First-principles data

At the N12 level, MnCr2Co6Ge3 (space group C2/m, No. 12) (remark: doubtful: it includes the strain energy of another functional's geometry) shows a mixing enthalpy with respect to P4/mmm MnCo2Ge and P4/mmm CrCo2Ge of 3.050 meV atom⁻¹.